First-principles data

Formula  Symmetry  Case  Theory  Result
Al₅GaP₄Sb₂  P1, No. 1  germanium at the antimony position (next to 4 Al), on 1 of 4 sublattice sites  PBEsol+D3  calculated gap between filled and empty levels 0.000 eV
ZnCd3O4  P-43m  -  r2SCAN meta-GGA  calculated gap between filled and empty levels 0.183 eV
ZrO2  P42/nmc  P substituting for O, 1 in 16  HSE06@PBE  calculated gap between filled and empty levels 1.399 eV; net spin moment of the cell 1 μB; largest spin moment on one atom 0.236 μB
chalcopyrite MgP₂Si  -  indium at the silicon position, 25% In doping  PBE0  calculated gap between filled and empty levels 0.000 eV